gas-phase reaction SiI(CH₃)₃ + HI → SiI₂(CH₃)₂ + CH₄ / ωB97X-D3(BJ) / entropy of the singlet transition state relative to the separated reactants at 298 K and 1 bar: -145.6 J/(mol K) / ZPVE term in the enthalpy barrier for the singlet channel with respect to infinitely separated reactants: 8.9 kJ/mol
vapor-phase conversion of WBr₅ to W(CH₃CH(CH₃)O)Br₄ by protonolysis with CH₃CH(CH₃)OH (byproduct HBr) / ωB97X-D3(BJ) / activation entropy at 298 K and 1 bar relative to the separated reactants on the doublet surface: -189.6 J/(mol K) / ZPVE term in the enthalpy barrier for the doublet channel with respect to infinitely separated reactants: -11.5 kJ/mol
gas-phase abstraction from Al(C₂H₅)₃ by atomic oxygen to form Al(CH₃CH)(C₂H₅)₂ and OH / ωB97X-D3(BJ) / ΔS_act at 298 K and 1 bar (triplet PES, separated reactants as reference): -110.6 J/(mol K) / zero-point correction to the triplet barrier height measured from the separated reactants: -13.6 kJ/mol
the gas-phase reaction MoH2Cp2 + Si(OCH3)(OSiH3)3 → MoH2(CH3O)Cp + Si(OSiH3)3(cyclo[CHCHCHCHCH]), second reactant: a molecular model of a methoxy group; surface modeled: silica / ωB97X-D3(BJ) / entropy of the singlet transition state relative to the separated reactants at 298 K and 1 bar: -251.9 J/(mol K) / ZPVE term in the enthalpy barrier for the singlet channel with respect to infinitely separated reactants: 6.1 kJ/mol
gas-phase abstraction step Co(TMEDA)Cl₂ + O → Co(CH₃N(CH₂)CH₂CH₂N(CH₃)CH₃)Cl₂ + OH, tmeda: tetramethylethylenediamine / ωB97X-D3(BJ) / activation entropy at 298 K and 1 bar from separated reactants, quartet path: -158.4 J/(mol K) / zero-point term in ΔH‡ for the quartet pathway, referenced to separated reactants: -7.3 kJ/mol
the gas-phase ligand exchange MoOCl4 + Al(N(CH3)2)3 → MoO(N(CH3)2)Cl3 + Al(N(CH3)2)2Cl / ωB97X-D3(BJ) (ωB97X-V for some structures) / entropy of the singlet transition state relative to the separated reactants at 298 K and 1 bar: -211.2 J/(mol K) / ZPVE term in the enthalpy barrier for the singlet channel with respect to infinitely separated reactants: 5.6 kJ/mol
gas-phase reaction Sc(OMe)3 + NH3 → Sc(NH2)(OMe)2 + MeOH / PBE0-D3(BJ) (remark: not checked against measurements; the saddle lies below the separated products; the reactants first form a complex; the barrier from the reactants' complex may be much higher) / ΔS‡ (298 K, 1 bar), one step, relative to separated reactants: -150 J/(mol K)
vapor-phase conversion of SnCl₄ to Sn(CH₃C(O)O)Cl₃ by protonolysis with CH₃C(O)OH (byproduct HCl) / ωB97X-D3(BJ) / entropy of the singlet transition state relative to the separated reactants at 298 K and 1 bar: -161.0 J/(mol K) / ZPVE term in the enthalpy barrier for the singlet channel with respect to infinitely separated reactants: -7.1 kJ/mol